Computed values

an O vacancy with added H and F near the interface of amorphous SiO2 on amorphous InGaZnO4, 0.8 Å into the amorphous InGaZnO4 from interface 1
functional: r2SCAN meta-GGA
remark: one site in one model; shallow levels aren't counted
charge state stable throughout the band gap of amorphous InGaZnO₄: 2 e